Simulation summary

At the DFT (r2SCAN) level, NpPtNaO<sub>6</sub> (space group P-31c) shows a hole effective mass in the ab plane of 2.3 m_e.
According to DFT (r2SCAN), PtGe<sub>2</sub> (space group P2<sub>1</sub>/c) has an ε<sub>1</sub> at 633 nm of -0.59 and an imaginary part of the dielectric constant at a wavelength of 633 nm of 14.
According to DFT (r2SCAN), Ti6Si2B (space group P-62m) has a wavelength at the reflectance minimum of 520 nm and a reflectance at the dip minimum of 40 %.
At the DFT (r2SCAN) level, Ag<sub>2</sub>PtSr<sub>2</sub> (space group Cmcm) shows a mean atoms-in-molecules (AIM) basin volume for Sr of 20.3 Å³, a mean atoms-in-molecules (AIM) basin volume for Pt of 31.1 Å³ and a mean atoms-in-molecules (AIM) basin volume for Ag of 30.8 Å³.
At the r²SCAN+rVV10 level, C2H3F2NO (space group P21/c) shows a modulus of rigidity of 11.4 GPa, an elastic modulus of 28.4 GPa, a Poisson's ratio (μ) of 0.25, a ρ of 1.97 g/cm3, a bulk modulus −V(∂P/∂V) of 17.7 GPa and an A<sub>U</sub> of 1.6.
According to DFT (r2SCAN), Ir<sub>5</sub>Sc<sub>2</sub>GeB<sub>2</sub> (space group P4/mbm) has a L* of 75, a color coordinate a* of -2, a CIE b* of -1 and a C*<sub>ab</sub> of 2.
According to r²SCAN+SOC, Hf<sub>2</sub>Sr<sub>3</sub>O<sub>7</sub> (space group Ccce) has a spin splitting of the valence band of 0.00 meV, a valence-band spin-splitting constant of 0.00 eV Å, a spin splitting of the conduction band of 0.00 meV and a conduction-band spin-splitting coefficient α of 0.00 eV Å.
At the DFT (r2SCAN) level, IrCoZr<sub>2</sub> (space group Amm2) shows a DOS at E<sub>F</sub> with SOC of 0.70 per eV per atom and an E<sub>coh</sub> with spin-orbit coupling of 6.11 eV/atom.
At the DFT (r2SCAN) level, Cr6Ge6Ho (space group Amm2) shows an elastic tensor component C<sub>11</sub> of 265 GPa, an elastic tensor component C<sub>12</sub> of 44.6 GPa, an elastic tensor component C<sub>13</sub> of 51.1 GPa, an elastic tensor component C<sub>22</sub> of 157 GPa, an elastic tensor component C<sub>23</sub> of 15.2 GPa and an elastic tensor component C<sub>33</sub> of 164 GPa.
According to DFT (r2SCAN), VZrMg<sub>14</sub> (space group Amm2) has a V<sub>zz</sub> at the Zr nucleus of 2.80 ×10²¹ V/m², a (V<sub>xx</sub> − V<sub>yy</sub>)/V<sub>zz</sub> at the Zr site of 0.80, a Zr quadrupolar coupling constant C<sub>Q</sub> (absolute value) of 11.9 MHz, a max. NQR freq. (Zr) of 3.25 MHz, a V<sub>zz</sub> at the V nucleus of -0.55 ×10²¹ V/m² and a (V<sub>xx</sub> − V<sub>yy</sub>)/V<sub>zz</sub> at the V site of 0.14.
At the r²SCAN+rVV10 level, C<sub>4</sub>H<sub>6</sub>N<sub>4</sub> (space group C2/c) shows an electron effective mass m* of 3.50 m_e.
At the DFT (r2SCAN) level, AgCrTiS4 (space group I212121) shows a mean Bader effective charge Q<sub>B</sub> of Ag of 0.49 e, a mean Bader effective charge Q<sub>B</sub> of Cr of 1.41 e, a mean Bader effective charge Q<sub>B</sub> of Ti of 1.88 e and a mean Bader effective charge Q<sub>B</sub> of S of -0.95 e.
According to DFT (r2SCAN), SrCaZn2In2 (space group P-3m1) has a resistivity × MFP, worst axis of 24.9 ×10⁻¹⁶ Ω m².
At the r²SCAN+rVV10 level, AuBS<sub>2</sub> (space group C2/c) shows a mean atoms-in-molecules (AIM) basin volume for Au of 27.5 Å³, a mean atoms-in-molecules (AIM) basin volume for B of 3.8 Å³ and a mean atoms-in-molecules (AIM) basin volume for S of 25.4 Å³.
At the DFT (r2SCAN) level, Ba2Y2Ge4O13 (space group C2/c) shows a heat of formation of -2.7 eV/atom.
At the DFT (r2SCAN) level, Ga<sub>2</sub>Cu<sub>3</sub>Pt<sub>3</sub> (space group Pmmm) shows a platinum 5d occupation number per atom of 9.1, a normalized first moment of the occupied Pt 5d projected density of states about E<sub>F</sub> of -3.87 eV, a copper 3d occupation number per atom of 9.7, a normalized first moment of the occupied Cu 3d projected density of states about E<sub>F</sub> of -3.13 eV, a gallium 4s occupation number per atom of 1.3 and a normalized first moment of the occupied Ga 4s projected density of states about E<sub>F</sub> of -7.46 eV.
According to DFT (r2SCAN), Cs<sub>2</sub>CaTe<sub>2</sub>O<sub>6</sub> (space group R-3m) has an electron effective mass m* of 2.10 m_e.
According to DFT (r2SCAN), Pb2Cu3B4O11 (space group P2/c) has a net magnetic moment μ of 0.0 Bohr magnetons per atom.
At the DFT (r2SCAN) level, NbMo2B4 (space group Immm) shows an elastic tensor component C<sub>44</sub> of 238 GPa, an elastic tensor component C<sub>55</sub> of 230 GPa and an elastic tensor component C<sub>66</sub> of 255 GPa.
At the DFT (r2SCAN) level, InAu<sub>3</sub>Sr<sub>2</sub>Ge<sub>4</sub> (space group P-4m2) shows a 400–700 nm absorption cross section per volume of a sphere in water in the small-particle limit of 17 μm²/μm³ and a 700–1350 nm absorption cross section per volume of a sphere in water in the small-particle limit of 7.3 μm²/μm³.
According to hybrid DFT (HSE06), AgInF5 (space group Immm) has a max abs(m) in Ag atomic spheres of 0.63 μB.
According to DFT (r2SCAN), FeCo<sub>2</sub>Ge (space group P4/mmm) has a magnetization of 1.49 T and a Fermi-level spin polarization of 43 %. Experimentally, FeCo2Ge (Fm-3m) has a saturation moment per atom of 1.39 μB (at 4.2 or 5 K).
At the r²SCAN+SOC level, CeTl<sub>4</sub>S<sub>4</sub> (space group C2/m) shows a spin splitting of the valence band of 0.00 meV, a valence-band spin-splitting constant of 0.00 eV Å, a spin splitting of the conduction band of 0.00 meV and a conduction-band spin-splitting coefficient α of 0.00 eV Å.
According to r²SCAN+U, Mn<sub>5</sub>Sr<sub>5</sub>O<sub>13</sub> (space group P4/m) has a DOS effective mass m<sub>d</sub>* of the conduction band of 2.4 m_e, a CB effective density of states at 300 K of 9.5e+19 per cm³, a spacing of the two lowest conduction bands in the spin channel of the CBM of 0.38 eV, a m<sub>h</sub> of 2.5 m_e, a density of states effective mass of holes of 4.8 m_e and an effective valence band density of states (300 K) of 2.7e+20 per cm³.
At the DFT (r2SCAN) level, Pt<sub>12</sub>Cr<sub>3</sub>Hf (space group P4/mmm) shows a magnetization of 0.44 T and a Fermi-level spin polarization of 52 %.
At the r²SCAN+rVV10 level, Bi<sub>12</sub>Ni<sub>4</sub>Ca (space group Im-3) shows an elastic tensor component C<sub>11</sub> of 123 GPa, an elastic tensor component C<sub>12</sub> of 45.2 GPa and an elastic tensor component C<sub>44</sub> of 17.0 GPa.
According to DFT (r2SCAN), UMgSrO<sub>5</sub> (space group C2/c) has a heat of formation of -3.3 eV/atom.
At the DFT (r2SCAN) level, AlAgY (space group C2/m) shows an unscreened plasma energy of the conduction electrons of 3.85 eV, a minimum unscreened plasma energy over polarizations of 3.14 eV, a lowest plasmon energy of 12.69 eV, a localized surface plasmon resonance quality factor −ε<sub>1</sub>/ε<sub>2</sub> at 633 nm of 0.42, an α<sub>s</sub> (opaque sample) of 41 % and a luminous transmittance of a 10 nm thick film of 37 %.
At the r²SCAN+rVV10 level, Sn<sub>3</sub>AgK<sub>3</sub>Se<sub>8</sub> (space group P4/nbm) shows a hydrostatic pressure coefficient of the energy gap of -21.3 meV/GPa, a calculated V(dE_g/dV) of 0.46 eV, a calculated rate of change of the minimum vertical gap with the natural logarithm of volume of 0.38 eV and a bulk modulus −V(∂P/∂V) of 21.7 GPa.
At the DFT (r2SCAN) level, V5Cr4Pd (space group P4/mmm) shows a mean atomic volume of 13 Å³ per atom.
According to DFT (r2SCAN), Ga<sub>9</sub>MgLa<sub>10</sub>O<sub>30</sub> (space group P-1) has an orbital-resolved DOS at E<sub>F</sub> for La 5d (eV⁻¹ per La atom) of 0.032, an orbital-resolved DOS at E<sub>F</sub> for La 4f (eV⁻¹ per La atom) of 0.013, an orbital-resolved DOS at E<sub>F</sub> for Ga 4s (eV⁻¹ per Ga atom) of 0.001, an orbital-resolved DOS at E<sub>F</sub> for Ga 4p (eV⁻¹ per Ga atom) of 0.004 and an orbital-resolved DOS at E<sub>F</sub> for O 2p (eV⁻¹ per O atom) of 0.55.
At the DFT (r2SCAN) level, SnZr<sub>8</sub> (space group I4/mmm) shows an intensity reflection coefficient at 450 nm of 53 %, an intensity reflection coefficient at 550 nm of 56 %, an intensity reflection coefficient at 633 nm of 57 % and an intensity reflection coefficient at 650 nm of 58 %.